DFT results

compound & space group & functional & remark & volume per atom [Å³ per atom] \\
\hline
Y3Fe2 & P63/m & PBEsol & doubtful & 21.2 \\